r2SCAN run on extra Ag atom in PSG with P:Si = 1:8, charge -1, mean over cells' lowest sites (remark: this method missed its lab check; the glass is a bond-switching model) finished: d_min(Ag–X), X = any neighbouring atom = 2.23 Å